Calculations on Sr2Mg3Se5 (space group R-3m) (carriers: holes, level: amset, length: 16, thickness: 5, oxide: 1, gates: 2, supply: 0.7, off: -8) with DFT (r2SCAN) yield a subthreshold swing of the p-type transistor of 71 mV per decade, a drain-induced barrier lowering of the p-type transistor of 59 mV/V, a mobility of holes along the channel of 35.4 cm²/(V s) and a rate at which polar phonons scatter the channel's holes of 141.2 per ps.